* Sr3Pt2 in R-3: r2SCAN+rVV10 bulk modulus B0 41 GPa